In experiments on WO3 (monoclinic, P21/c), the formation enthalpy is -842.7 kJ/mol (298 K). According to HSE06, WO3 (P63cm) has a formation energy of -2.11 eV atom⁻¹.

According to r2SCAN, the (401) surface of SiP (C2/m) has a surface energy γ of 0.72 J/m^2.

According to r2SCAN, monoclinic Cu2MnSnO4 (P2/m, No. 10) has a total magnetic moment per atom of 0.00 μB/atom.

At the r2SCAN level, trigonal MgZnBe4N4 (P-3m1, No. 164) shows a calculated energy band gap of 4.36 eV.